Simulation summary

formula; symmetry; system; method; longest distance from Mo to its first shell of neighbours [Å]; mean transverse strain [%]
monoclinic MoP2; C2/m, #12; -1.2% uniaxial strain along [001]; DFT (r2SCAN); 3.180; 0.352